First-principles data

compound & case & theory & remark & net Rh loading per cycle at T = 100 °C [atoms/nm²] \\
\hline
thermal ALD of Rh on Rh(111) from Rh(C2H4)2(acac), then H2O & doses: 10 Pa for 2 s then 100 Pa for 10 s, with 5 s purges, acac: acetylacetonate & a mean-field microkinetic model on rev-vdW-DF2 (worse than guessing on published processes) & this model missed its lab check; the model has no sink for the precursor's carbon, so any that stays limits growth; no growth of Rh, with solid C favoured; that may be false, as this functional puts deposition too far uphill; not yet steady & 0.00 \\